First-principles data

Q: What does ωB97M-V/SMD//B3LYP-D4 give for hydrolytic cleavage of the silicon–oxygen bond of the SiO2 model compound SiF3-OSiH3 by H2O in an aqueous medium (3 further explicit waters, in pure water, an alternative to the lowest path found, associative path) (remark: this method missed its lab check)?
A: The Gibbs free energy barrier at 25 °C (largest rise from the reactants or any preceding minimum) is 30.5 kJ mol⁻¹.

Q: What does ωB97M-V/SMD//B3LYP-D4 give for Si–Si bond cleavage in the silicon cluster model Si(SiH3)2(OH)-SiH3 by HF with HCl in aqueous solution (3 further explicit waters, etchant at 1 mol/L, its parts already together, an alternative to the lowest path found, direct path with no adduct) (remark: this method missed its lab check)?
A: The Gibbs free energy barrier at 25 °C (largest rise from the reactants or any preceding minimum) is 122.4 kJ mol⁻¹.